{"formula": "In2ZnGeN4", "sg": "#6", "xc": "DFT-r2SCAN", "average In-site bond length (4 nearest neighbors) [angstrom]": 2.127}
{"formula": "InGa2AsS3", "sg": "#8", "xc": "DFT-r2SCAN", "average In-site bond length (4 nearest neighbors) [angstrom]": 2.517}
{"formula": "In2ZnSeS3", "sg": "#8", "xc": "DFT-r2SCAN", "average In-site bond length (4 nearest neighbors) [angstrom]": 2.511}
{"formula": "In3GaP3Sb", "sg": "#8", "xc": "DFT-r2SCAN", "average In-site bond length (4 nearest neighbors) [angstrom]": 2.624}
{"formula": "In2Ag2TeSe3", "sg": "#5", "xc": "DFT-HSE06", "average In-site bond length (4 nearest neighbors) [angstrom]": 2.657}
{"formula": "InCd2NaSe3S", "sg": "#8", "xc": "DFT-r2SCAN", "average In-site bond length (4 nearest neighbors) [angstrom]": 2.563}
{"formula": "InAl4NPAs3", "sg": "#8", "xc": "DFT-r2SCAN", "average In-site bond length (4 nearest neighbors) [angstrom]": 2.461}
{"formula": "In2Au2Se3S", "sg": "#6", "xc": "HSE06+D3", "average In-site bond length (4 nearest neighbors) [angstrom]": 2.591}
{"formula": "In2AlGaSb4", "sg": "#8", "xc": "DFT-r2SCAN", "average In-site bond length (4 nearest neighbors) [angstrom]": 2.823}
{"formula": "In4GaAs5", "sg": "#8", "xc": "DFT-r2SCAN", "average In-site bond length (4 nearest neighbors) [angstrom]": 2.638}
{"formula": "In6P3SbAs2", "sg": "#8", "xc": "DFT-r2SCAN", "average In-site bond length (4 nearest neighbors) [angstrom]": 2.635}
{"formula": "Al2InAs2Sb", "sg": "#6", "xc": "DFT-HSE06", "average In-site bond length (4 nearest neighbors) [angstrom]": 2.698}
{"formula": "In2PAs", "sg": "#12", "xc": "DFT-r2SCAN", "average In-site bond length (4 nearest neighbors) [angstrom]": 2.674}
{"formula": "In2PSb", "sg": "Cm", "xc": "DFT-r2SCAN", "average In-site bond length (4 nearest neighbors) [angstrom]": 2.700}